DFT results

crystal  symmetry  method  colour CIELAB (L*)  colour CIELAB (a*)  colour CIELAB (b*)  colour CIELAB (C*)
Ca2 Cu2 Pd1  Immm  r2SCAN  75  8  0.00  8
Sc3CoAl3Ge2  P-62m  r2SCAN  75  1  -3  3
ordered Ga0.5Al0.5  C2/m  r2SCAN  98  0.00  0.00  0.00
lanthanum phosphide (LaP)  P63/mmc  r2SCAN+rVV10  64  0.00  -3  3
Mo2 Nb1 V1 W1  P21/m  r2SCAN  81  0.00  1  1
Au1 In3 Sr2  Fmmm  r2SCAN  80  4  16  17
As2 La1 Ni2 Sr1  P-3m1  r2SCAN  69  10  12  16
MnFe4SiB2  I4/mcm  r2SCAN  79  0.00  5  5